Calculated properties

Within RPBE, a lone Al adatom on the bare (001) facet of tetragonal W₂N (isotypic with β-Mo₂N) (remark: the same calculation in r2SCAN+rVV10 missed its lab check on barriers; the surface is metastable, as it has a lower form) is found to have a ΔE_hop, easy direction of 0.944 eV.